Simulation summary

CsVF6 (space group R-3) by r²SCAN+rVV10 → change of the mean refractive index with pressure 30.54 10⁻³ per GPa, largest acousto-optic figure of merit for longitudinal sound 28.62 10⁻¹⁵ s³/kg, largest Brillouin figure n⁷p²/ρv 282 10⁻⁹ m² s/kg
Cs4HgP2 (space group R-3m) by r²SCAN+rVV10 → change of the mean refractive index with pressure 37.99 10⁻³ per GPa, largest stress-optic coefficient 38.8 per TPa, largest acousto-optic figure of merit for longitudinal sound 38.17 10⁻¹⁵ s³/kg, largest Brillouin figure n⁷p²/ρv 713.3 10⁻⁹ m² s/kg
Rb2HfSe3 (space group C2/c) by r²SCAN+rVV10 → change of the mean refractive index with pressure 39.17 10⁻³ per GPa, largest acousto-optic figure of merit for longitudinal sound 169.7 10⁻¹⁵ s³/kg, largest Brillouin figure n⁷p²/ρv 1319.4 10⁻⁹ m² s/kg
Na2CdO2 (space group Pbcn) by r²SCAN → change of the mean refractive index with pressure -1.27 10⁻³ per GPa, largest stress-optic coefficient 5.99 per TPa, largest acousto-optic figure of merit for longitudinal sound 2.55 10⁻¹⁵ s³/kg, largest Brillouin figure n⁷p²/ρv 12.4 10⁻⁹ m² s/kg
rock-salt TlCl (space group Fm-3m) by r²SCAN+rVV10 → change of the mean refractive index with pressure 45.39 10⁻³ per GPa, largest acousto-optic figure of merit for longitudinal sound 179.24 10⁻¹⁵ s³/kg, largest Brillouin figure n⁷p²/ρv 1758.8 10⁻⁹ m² s/kg
BaAuSF (space group Cmme) by r²SCAN+rVV10 → change of the mean refractive index with pressure 18.64 10⁻³ per GPa, largest stress-optic coefficient 60.21 per TPa, largest acousto-optic figure of merit for longitudinal sound 153.73 10⁻¹⁵ s³/kg, largest Brillouin figure n⁷p²/ρv 1559 10⁻⁹ m² s/kg
CsHBr2 (space group C2/m) by r²SCAN → change of the mean refractive index with pressure 81.85 10⁻³ per GPa, largest stress-optic coefficient 77.93 per TPa, largest acousto-optic figure of merit for longitudinal sound 143.6 10⁻¹⁵ s³/kg
NaHS (space group P21/m) by r²SCAN → change of the mean refractive index with pressure 18.67 10⁻³ per GPa, largest stress-optic coefficient 46.38 per TPa, largest acousto-optic figure of merit for longitudinal sound 11.2 10⁻¹⁵ s³/kg
SrHBr (space group P4/nmm) by r²SCAN → change of the mean refractive index with pressure 15.00 10⁻³ per GPa, largest stress-optic coefficient 3.1 per TPa, largest acousto-optic figure of merit for longitudinal sound 14 10⁻¹⁵ s³/kg
K2HgSnSe4 (space group I-42m) by r²SCAN+rVV10 → change of the mean refractive index with pressure 44.42 10⁻³ per GPa, largest stress-optic coefficient 36.94 per TPa, largest acousto-optic figure of merit for longitudinal sound 73.16 10⁻¹⁵ s³/kg, largest Brillouin figure n⁷p²/ρv 1241 10⁻⁹ m² s/kg
Cs3AuTe2 (space group R-3c) by r²SCAN+rVV10 → change of the mean refractive index with pressure 55.88 10⁻³ per GPa, largest acousto-optic figure of merit for longitudinal sound 284.2 10⁻¹⁵ s³/kg, largest Brillouin figure n⁷p²/ρv 851.9 10⁻⁹ m² s/kg
KYCdTe3 (space group Cmcm) by r²SCAN+rVV10 → change of the mean refractive index with pressure 55.38 10⁻³ per GPa, largest stress-optic coefficient 46.39 per TPa, largest acousto-optic figure of merit for longitudinal sound 272.9 10⁻¹⁵ s³/kg, largest Brillouin figure n⁷p²/ρv 1799.8 10⁻⁹ m² s/kg
CsICl2 (space group R-3m) by r²SCAN+rVV10 → change of the mean refractive index with pressure 49.10 10⁻³ per GPa, largest stress-optic coefficient 33.25 per TPa, largest acousto-optic figure of merit for longitudinal sound 71.12 10⁻¹⁵ s³/kg, largest Brillouin figure n⁷p²/ρv 925 10⁻⁹ m² s/kg
RbLuSn2O6 (space group C2/m) by r²SCAN+rVV10 → change of the mean refractive index with pressure 4.06 10⁻³ per GPa, largest stress-optic coefficient 8.4 per TPa, largest acousto-optic figure of merit for longitudinal sound 2.99 10⁻¹⁵ s³/kg, largest Brillouin figure n⁷p²/ρv 68.4 10⁻⁹ m² s/kg
Zn(OH)F (space group Pnma) by r²SCAN+rVV10 → change of the mean refractive index with pressure 2.77 10⁻³ per GPa, largest stress-optic coefficient 4 per TPa, largest acousto-optic figure of merit for longitudinal sound 1.05 10⁻¹⁵ s³/kg, largest Brillouin figure n⁷p²/ρv 38.5 10⁻⁹ m² s/kg
RbHSe (space group R3m) by r²SCAN+rVV10 → change of the mean refractive index with pressure 41.87 10⁻³ per GPa, largest acousto-optic figure of merit for longitudinal sound 46.01 10⁻¹⁵ s³/kg, largest Brillouin figure n⁷p²/ρv 329.2 10⁻⁹ m² s/kg
NbVO2(PO4)2 (space group P4/n) by r²SCAN+rVV10 → change of the mean refractive index with pressure 17.55 10⁻³ per GPa, largest stress-optic coefficient 6.59 per TPa, largest acousto-optic figure of merit for longitudinal sound 39.7 10⁻¹⁵ s³/kg, largest Brillouin figure n⁷p²/ρv 724.2 10⁻⁹ m² s/kg
PbFCl-type CaHCl by r²SCAN+rVV10 → change of the mean refractive index with pressure 10.40 10⁻³ per GPa, largest stress-optic coefficient 3.48 per TPa, largest acousto-optic figure of merit for longitudinal sound 7.15 10⁻¹⁵ s³/kg, largest Brillouin figure n⁷p²/ρv 171 10⁻⁹ m² s/kg
K3HTe (space group Pm-3m) by r²SCAN+rVV10 → change of the mean refractive index with pressure 9.79 10⁻³ per GPa, largest stress-optic coefficient 11.1 per TPa, largest acousto-optic figure of merit for longitudinal sound 2.35 10⁻¹⁵ s³/kg, largest Brillouin figure n⁷p²/ρv 56.2 10⁻⁹ m² s/kg
Tl2(IO3)I (space group P-1) by r²SCAN+rVV10 → change of the mean refractive index with pressure 62.49 10⁻³ per GPa, largest stress-optic coefficient 53.91 per TPa, largest acousto-optic figure of merit for longitudinal sound 148.8 10⁻¹⁵ s³/kg, largest Brillouin figure n⁷p²/ρv 1468.2 10⁻⁹ m² s/kg
Zn4TeCl6 (space group F-43m) by r²SCAN → change of the mean refractive index with pressure 20.26 10⁻³ per GPa, largest stress-optic coefficient 43.7 per TPa, largest acousto-optic figure of merit for longitudinal sound 14.13 10⁻¹⁵ s³/kg, largest Brillouin figure n⁷p²/ρv 210.5 10⁻⁹ m² s/kg
Rb2KNaO2 (space group Ibam) by r²SCAN+rVV10 → change of the mean refractive index with pressure 1.10 10⁻³ per GPa, largest stress-optic coefficient 10.78 per TPa, largest acousto-optic figure of merit for longitudinal sound 1.20 10⁻¹⁵ s³/kg, largest Brillouin figure n⁷p²/ρv 26.6 10⁻⁹ m² s/kg
RbCu3Br2Cl2 (space group C2) by r²SCAN+rVV10 → change of the mean refractive index with pressure 57.30 10⁻³ per GPa, largest acousto-optic figure of merit for longitudinal sound 94.9 10⁻¹⁵ s³/kg, largest Brillouin figure n⁷p²/ρv 1052.7 10⁻⁹ m² s/kg
K2Te (space group Fm-3m) by r²SCAN+rVV10 → change of the mean refractive index with pressure 9.22 10⁻³ per GPa, largest stress-optic coefficient 4.9 per TPa, largest acousto-optic figure of merit for longitudinal sound 1.40 10⁻¹⁵ s³/kg, largest Brillouin figure n⁷p²/ρv 24.2 10⁻⁹ m² s/kg